gallium(III) arsenide, Se–C complex (Se_{As}–C_{As}), charge 0 by r2SCAN (remark: such values missed their lab check; one k-point can split like atoms by about 0.3 eV) → As 3d core-electron binding energy shift ΔCEBE referenced to defect-free bulk (initial-state model, mean of 2 atoms at a distance of 3.4 Å from the defect centre) 0.00 eV, As 3d core-electron binding energy shift ΔCEBE referenced to defect-free bulk (initial-state model, mean of 4 atoms at a distance of 5.2 Å from the defect centre) -0.11 eV, initial-state As 3d core-level shift ΔEB with respect to the perfect crystal for the atom at 5.9 Å from the defect centre -0.11 eV